Task: estimate the HISS result for Cs₂PtCl₂Br₂ (Pmm2) (biaxial ε_∥ = -3%, (001) plane).
Answer: calculated band gap 4.1 eV

Q: What does TPSSh give for BeCdSi₂As₄ (I4̄) (uniaxial strain ε = -1.5% along [001])?
A: The calculated smallest direct gap is 1.780 eV, the energy relative to the unstrained cell is 1.207 meV/atom and the uniaxial stress, positive in tension is -1.151 GPa.